Simulation summary

We ran PBEsol on Ca-substituted anatase TiO₂ with 1 Ca on the Ti sublattice and 1 vacancy on the O sublattice per 16 f.u. (lowest arrangement found, stress-free) (remark: the same calculation in r2SCAN+rVV10 missed its lab check; the rutile cell can't hold a distortion that may lower it; these methods wrongly put other TiO2 phases below rutile) and found that its energy with the rutile phase taken as zero is -83.4 meV per formula unit.

When antipolar orthorhombic (Pbca) ZrO2 with Si on 12.5% of the cation sites, with the dopants filling adjacent cation planes in turn, normal to the polar phase's a axis (stress-free, Zr28Si4O64 cell) is calculated with r2SCAN (remark: not checked against measurements), the smallest pseudocubic lattice constant is 5.031 Å, the intermediate pseudocubic lattice parameter is 5.104 Å and the longest cell edge in the pseudocubic setting is 5.162 Å.

When gaseous Bi(SH)2 (name: bis(sulfanyl)bismuth) is calculated with binary-encounter-Bethe (BEB) theory on Hartree-Fock orbitals with an ωB97M-V threshold (remark: not checked against measurements), the electron collisional ionisation rate coefficient in a Maxwellian plasma with kT_e = 2 eV is 8.7e-16 m³/s, the electron collisional ionisation rate coefficient in a Maxwellian plasma with kT_e = 3 eV is 5.4e-15 m³/s, the electron collisional ionisation rate coefficient in a Maxwellian plasma with kT_e = 5 eV is 2.8e-14 m³/s and the electron collisional ionisation rate coefficient in a Maxwellian plasma with kT_e = 10 eV is 1.2e-13 m³/s.

We ran rev-vdW-DF2 on an adlayer of acac on Co/Si-terminated CoSi2(110) (1.21 nm² cell, acac: acetylacetonate) (remark: not checked against measurements; the surface itself rearranges; at best metastable in rev-vdW-DF2; a forced packing, past saturation) and found that its mean formation energy per adsorbate at 5.8 per nm², referenced to CH₄(g), H₂O(g) and H₂(g) is 5.50 eV.